{"formula": "trigonal Bi2O2S (bismuth oxysulphide)", "sg": "P-3m1, No. 164", "case": "(0001)-plane biaxial strain: -1%", "xc": "GGA-PBEsol", "energy relative to the unstrained cell [meV/atom]": 1.791, "mean in-plane stress, positive in tension [GPa]": -1.536}
{"formula": "α-gallium sesquioxide", "sg": "R-3c, No. 167", "case": "+1.5% axial strain in the [1-100] direction", "xc": "GFN1-xTB (tight binding)", "energy relative to the unstrained cell [meV/atom]": 0.736, "uniaxial stress, positive in tension [GPa]": 1.331}
{"formula": "cubic LiScPtSn", "sg": "F-43m, No. 216", "case": "(001)-plane biaxial strain: +3%", "xc": "GGA-PBEsol", "energy relative to the unstrained cell [meV/atom]": 13.51, "mean in-plane stress, positive in tension [GPa]": 4.296}
{"formula": "Al3PAs2", "sg": "P3m1", "case": "+1% uniaxial strain along [1-100]", "xc": "GFN1-xTB (tight binding)", "energy relative to the unstrained cell [meV/atom]": 0.576, "uniaxial stress, positive in tension [GPa]": 0.865}
{"formula": "orthorhombic MgRhZn", "sg": "Amm2, No. 38", "case": "(100)-plane biaxial strain: +3%", "xc": "PET-OMAD-S (machine-learned potential)", "energy relative to the unstrained cell [meV/atom]": 16.79, "mean in-plane stress, positive in tension [GPa]": 5.813}
{"formula": "MgHg4S4Se", "sg": "R3m", "case": "+0.8% biaxial strain in the (0001) plane", "xc": "GGA-PBEsol", "energy relative to the unstrained cell [meV/atom]": 0.956, "mean in-plane stress, positive in tension [GPa]": 0.751}
{"formula": "trigonal In2PAs", "sg": "P3m1, No. 156", "case": "(0001)-plane biaxial strain: +1.2%", "xc": "r²SCAN", "energy relative to the unstrained cell [meV/atom]": 3.225, "mean in-plane stress, positive in tension [GPa]": 1.559}
{"formula": "tetragonal Li2LaAlO4", "sg": "I-42m, No. 121", "case": "(110)-plane biaxial strain: +2.4%, cell clamped out of plane", "xc": "optB88-vdW", "energy relative to the unstrained cell [meV/atom]": 9.496, "mean in-plane stress, positive in tension [GPa]": 5.165}